Computed values

An In atom (neighbours O at 2.13, 2.18, 2.19, 2.21 and 2.22 Å; nearest metal Zn at 3.12 Å; 2.1 Å from the defect) at an O vacancy (charge +1; the missing O was bonded to 1 In, 1 Ga and 2 Zn; nearest metals Ga at 1.8 Å, In at 2.1 Å, Zn at 2.3 Å, Zn at 2.5 Å and In at 3.6 Å) in a-InGaZnO4 (cooling rate 270 K/ps) was studied in r²SCAN (remark: not checked against measurements; a learned potential made the glass; this method's Ga and In couplings were 30 to 70% too small in two measured radicals; the isotropic part lacks core polarization; this form is never the stable one in HSE06), where its isotropic ¹¹⁵In hyperfine coupling equals 685 MHz, its principal ¹¹⁵In hyperfine value (smallest in size) equals 650 MHz, its principal ¹¹⁵In hyperfine value (middle in size) equals 652 MHz and its principal ¹¹⁵In hyperfine value (largest in size) equals 752 MHz.